Calculations on cubic Cd4Te3Se (No. 215) (+1.6% biaxial strain in the (001) plane, other dimensions held) with r2SCAN yield an average electron effective mass of 0.08 m₀. With LDA, we obtain for trigonal Zr3Si5C8 (No. 156) an average electron effective mass of 0.82 m₀. Calculations on In3GaSe3S (Cm) with r²SCAN+D3(BJ) yield an average electron effective mass of 0.14 m₀. Calculations on monoclinic CaV2O6 (No. 12) (-1% uniaxial strain along [010]) with MS0 (remark: doubtful) yield an average electron effective mass of 6.52 m₀. Calculations on triclinic C8H26Al2N4 (No. 2) with HSE06+D3(BJ) yield an average electron effective mass of 1.11 m₀. Calculations on trigonal La3Y2LuO9 (No. 156) (-1.5% biaxial strain in the (10-10) plane) with r2SCAN yield an average electron effective mass of 2.06 m₀. With HSE06+D3(BJ), we obtain for monoclinic CH7P7S4 (No. 7) an average electron effective mass of 1.87 m₀. Calculations on orthorhombic Sn2MgO3 (No. 31) with MVS yield an average electron effective mass of 0.40 m₀. With r²SCAN+D3(BJ), we obtain for orthorhombic Sn2N2BrI (No. 25) an average electron effective mass of 0.19 m₀. Calculations on orthorhombic K2CdSiTe4 (No. 42) (+2.25% biaxial strain in the (010) plane, other dimensions held) with HSE06 (remark: doubtful) yield an average electron effective mass of 0.67 m₀. Calculations on monoclinic AcLaTl2Te3Se (No. 12) (+1% biaxial strain in the (001) plane) with r2SCAN yield an average electron effective mass of 0.80 m₀. Calculations on YScO4 (Cm) (+1% biaxial strain in the (001) plane) with rSCAN yield an average electron effective mass of 1.62 m₀. With HSE06, we obtain for rhombohedral Pb4ZnSe3Te2 (No. 166) an average electron effective mass of 0.19 m₀. With LDA, we obtain for montroydite (HgO) (Pnma) (-1.6% biaxial strain in the (010) plane) (remark: doubtful: it relaxed to a cell whose proportions differ from the given one's by over 8%) an average electron effective mass of 0.57 m₀. With r2SCAN, we obtain for monoclinic Zn2HfZrN4 (No. 10) (remark: doubtful) an average electron effective mass of 0.58 m₀. With HSE06+D3, we obtain for trigonal Zr2SnS6 (No. 164) an average electron effective mass of 0.58 m₀. With TASK, we obtain for triclinic C8H6CrSe4 (No. 2) (remark: doubtful) an average electron effective mass of 1.87 m₀. With r2SCAN, we obtain for monoclinic Al2Ge2O7 (No. 15) an average electron effective mass of 0.40 m₀. With HSE06, we obtain for tetragonal NaZnAsO4 (No. 82) an average electron effective mass of 0.44 m₀. With LAK, we obtain for rhombohedral Ge6SnSe8 (No. 148) (+3.6% shear strain between [1-100] and [0001]) an average electron effective mass of 0.63 m₀. Calculations on orthorhombic Pb4GaTaO8 (No. 65) (at 2 GPa) with r2SCAN yield an average electron effective mass of 0.36 m₀. Calculations on InBiSe2 (R3m) (+1.5% uniaxial strain along [1-100]) with r²SCAN+rVV10 yield an average electron effective mass of 0.21 m₀. With HSE12, we obtain for triclinic SrAg2SiTe3Se (No. 1) an average electron effective mass of 0.34 m₀. When unstrained WO3 (P21/c) is measured, the electron mass is 0.9 m_e (298 K, approximate value). With LDA, we obtain for hexagonal WO3 (P6/mmm) (-1% biaxial strain in the (11-20) plane) an average electron effective mass of 0.22 m₀. With LDA, we obtain for CdI2-type SiS2 (at 2 GPa) an average electron effective mass of 0.33 m₀. With MS2, we obtain for orthorhombic Ge2SSe (No. 31) (+1.6% biaxial strain in the (010) plane) an average electron effective mass of 0.33 m₀. With r2SCAN, we obtain for monoclinic Mg2Pb2S2TeSe (No. 6) an average electron effective mass of 0.53 m₀. Calculations on hexagonal NaYbSe2 (No. 194) with PBEsol yield an average electron effective mass of 0.48 m₀. Calculations on orthorhombic Cs4Sr2Cl4IBr3 (No. 38) with r2SCAN yield an average electron effective mass of 0.39 m₀. Calculations on rhombohedral Ba2LaTaO6 (No. 148) (-1% biaxial strain in the (11-20) plane) with HSE06 (remark: doubtful: the cells may differ in a second way, such as a distortion that only some of them made, so their differences needn't come from the stated change) yield an average electron effective mass of 0.74 m₀. With LDA, we obtain for monoclinic Rb2HfCl4Br2 (No. 12) (remark: doubtful) an average electron effective mass of 1.00 m₀. Calculations on CO2-III with PBEsol+D3 yield an average electron effective mass of 1.71 m₀.